formula  system  theory  remark  O 1s XPS binding energy shift (initial-state approximation) referenced to the mean of all O sites in the defect-free film [eV]  initial-state O 1s core-level binding energy shift relative to the same atom in the defect-free structure [eV]
amorphous oxide of In and Ga in the atomic ratio 1:2  O atom (bonded to 2 In and 2 Ga; to 1 In and 2 Ga without the defect; 3.57 Å from the defect) at an O vacancy with one H 3.6 Å away (charge -1; as H on metal; the missing O was bonded to 1 In and 2 Ga; the metals nearest to the vacant site are In at 1.5 Å, Ga at 1.7 Å, In at 2.5 Å, Ga at 3.0 Å and Ga at 3.3 Å)  DFT-r2SCAN  not checked against measurements; a learned potential made the glass; metals trap two of the electrons, and in HSE06 such forms are almost never as stable as charge +1; without the cell's charged background, about 0.2 eV higher per unit of positive charge; with the core hole its sign may differ  0.10  -0.52